formula, space group, system, theory, remark, result
MgO, Fm-3m, "Zn on Mg's site, net spin 1 μB at charge +1 and 0 μB at charge 0", HISS, such values missed their lab check, vertical emission energy for radiative capture of an electron by the defect in charge state +1 6.46 eV; vertical photoionisation energy for hole release from charge state +1 1.35 eV
"initially bare Si(100), with buckled dimers (p(2×2)), after adsorbing 10.2 I per nm²", -, "removal of one surface atom as SiI4(g), 1.18 nm² cell", RPBE//r²SCAN+rVV10, "not checked against measurements; a rebuilt layer, which a real surface needn't reach; an upper bound", "minimum removal energy over the sites sampled, any ligands coming from the surface -0.66 eV"